Simulation summary

Within r²SCAN, Nb on Si's site in 4H-SiC [P63mc] (4H polytype, quasi-cubic (k) Si site, charge -1, 2 unpaired electrons) (remark: rough, as its electronic state depends on the k-points) is found to have a niobium–carbon distance for the 3 closest carbon neighbors of 2.08 Å, a Nb–C bond-stretching force constant (3 nearest C neighbours) of 12.8 eV/Å², a Nb–C distance (4th nearest C atom) of 2.22 Å and a bond-stretching force constant k between Nb and its 4th closest C atom of 7.1 eV/Å².

an added bromine atom in amorphous WSi$_{2}$ (in one cell, at the highest saddle of the easiest endless path, with nearby atoms Si 2.40, W 2.48, Si 2.50, Si 2.57, Si 2.72 Å away, without zero-point energy) was studied in RPBE on rescaled r2SCAN geometries (remark: not checked against measurements; a site's energy may be too low, if the glass itself settled; a most stable site has a host atom moved to another place, and a lower one may have been missed; for H in metallic glasses such barriers are mostly above the measured ones; a learned potential made the glass), where its diffusion barrier equals 3.64 eV.

An O atom (bonded to 1 Si at 1.60 Å and 1 Al at 1.67 Å with an angle of 140°; bonded to the added Al; 3.7 Å into the amorphous SiO2 from the interface) at a Si dangling bond (backed by three O) with Al in place of the Si (charge 0; 3.2 Å into the amorphous SiO2 from the interface) in a stack of SiO$_{2}$/Si(001) was studied in PBEsol ΔSCF on HSE06 geometries (remark: atoms' shifts narrowly missed their lab check; one small model of the interface), where its E$_{B}$(O 1s, with defect) − E$_{B}$(O 1s, same atom without defect) equals -0.34 eV, its initial-state term of ΔE$_{B}$(O 1s) relative to the same atom in the defect-free model equals -0.29 eV and its contribution of final-state screening to the oxygen 1s XPS shift compared with the same atom without the defect equals -0.05 eV.

Within rev-vdW-DF2, atomic H on the Si-terminated ZrSi2(021) surface (axes c < a < b, the most weakly bound atom of an adsorbed layer of 9.8 H atoms/nm² (6 per cell), with the others left on the surface, most stable site) is found to have a vertical position of H above the clean surface's outermost atoms of 1.72 Å, a nearest H–Si separation of 1.51 Å, a distance from H to its nearest H neighbor in the adlayer of 2.33 Å and a net Bader charge of H of -0.58 e.

Within r2SCAN with semicore states, an O atom (bonded to 4 Zn at 1.95 to 2.04 Å) in a-InZnO (In:Zn = 1:2) (undefected host, quenched structure no. 5) (remark: such values missed their lab check; a learned potential made the glass) is found to have a nuclear quadrupole coupling constant C_Q of ¹⁷O of 2.80 MHz.

Within RPBE, Pt at the Σ5 (210)[001] symmetric tilt grain boundary in fcc Ir (one solute atom per 0.83 nm²) (remark: the same calculation in r2SCAN missed its lab check) is found to have a solute binding energy at the most stable site relative to a substitutional site in bulk Ir, negative if bound of -0.48 eV.

the hydrolysis of the Si–C bond of Si(OH)$_{3}$-CH$_{3}$ (a low-k organosilicate cluster model) in aqueous solution (dissociative (D) path, 6 added explicit waters, pure H2O) was studied in r2SCAN-D4/SMD//B3LYP-D4 (remark: this method missed its lab check; no saddle was found, so a constrained structure stands in for it), where its ΔG‡(TS2) with respect to the separated reactants for Si–O bond formation at 25 °C equals 117.4 kJ/mol.

An O atom (bonded to 3 Ga; 2.99 Å from the defect) at an O vacancy (charge 0; the missing O was bonded to 3 Ga; nearest metals Ga at 1.4 Å, Ga at 1.5 Å, Ga at 2.8 Å, Ga at 3.4 Å and Ga at 3.6 Å) in a-GaZnO (Ga:Zn = 2:1) was studied in r²SCAN (remark: such values missed their lab check; a learned potential made the glass; includes a lasting rearrangement of the glass), where its nuclear quadrupole coupling constant C_Q of ¹⁷O equals 6.56 MHz and its quadrupolar asymmetry parameter η$_{Q}$ equals 0.31.

An O atom (bonded to 2 In and 1 Zn; 3.63 Å from the defect) at an O vacancy holding two H (charge 0; as two H on metals; the missing O was bonded to 3 In; nearest metals In at 1.9 Å, In at 2.3 Å, In at 2.4 Å, Zn at 3.2 Å and Zn at 3.3 Å) in a-InZnO (In:Zn = 1:1) was studied in r²SCAN (remark: such values missed their lab check; a learned potential made the glass; includes a lasting rearrangement of the glass), where its nuclear quadrupole coupling constant C_Q of ¹⁷O equals 3.65 MHz and its quadrupolar asymmetry parameter η$_{Q}$ equals 0.17.

Within r2SCAN+rVV10//rev-vdW-DF2, the elementary step CH$_{3}$NH* → CH$_{3}$N* + H* on D0₂₃-type ZrAl$_{3}$(110) with Al termination (remark: the same calculation in rev-vdW-DF2 missed its lab check) is found to have an activation energy from the adsorbed reactant of 1.49 eV.

Within PBE0-D3(BJ)/SMD//B3LYP-D4, HF-induced Zr–N bond rupture in the oxidized zirconium nitride surface model Zr(OH)$_{3}$-NHZr(OH)$_{3}$ under aqueous conditions (with 3 extra explicit water molecules and 1 M etchant, route where the new group first attaches to the metal) (remark: this method missed its lab check; the metal has fewer neighbors than in many solids, so may react far more easily than its film; the metal may hold too few waters; ωB97M-V's barriers on metals are below measured ones; forms with a further bridge, which can be much lower, were left out) is found to have a common logarithm of the transition-state theory (TST) rate per bond per second in 1 molar etchant at 25 °C of 4.3.

an O vacancy near the interface of amorphous SiO2 on monolayer MoS2 (8.0 Å into the amorphous SiO2 from interface 1, total charge +1, reaction: Si-H-Si → Si-Si + H on a nearby anion) was studied in HSE06+D3(BJ) (remark: one path at one site in one model; may include a change elsewhere in the stack; the products have a lower arrangement; not checked against measurements), where its activation energy for the reverse reaction, E$_{a}$,r equals 1.68 eV and its reaction energy ΔE$_{r}$ (E$_{FS}$ − E$_{IS}$) equals 0.74 eV.